Computed values

tetragonal Zn2SO (P4/mmm, no. 123), (110) face, 9.5 Å thin film by revPBE => EA 4.41 eV
silver perrhenate scheelite, (001) face, 8.7 Å thin film by PW91 => EA 5.03 eV
trigonal MoSeTe (P-3m1, no. 164), atomically thin sheet, 3 ML by LDA (remark: doubtful) => EA 3.93 eV
trigonal InGa2As2Sb (P3m1, no. 156), (11-20) face, 8.5 Å thin film by HSE06+D3(BJ) (remark: doubtful: the k-points may have missed a band edge, or a crossing of bands) => EA 3.62 eV